Simulation summary

With r²SCAN+rVV10, we obtain for a t-HfO2 (001) slab in vacuum (P42/nmc, 6 cation layers) (Miller indices refer to a 3.6 × 3.6 × 5.2 Å cell, 1×2 supercell, clean surfaces) (remark: not checked against measurements; it may have no barrier to the lower form; only metastable; the k-mesh can miss a band edge) an electron affinity (from the bulk band edge, mean of both faces) of 3.15 eV.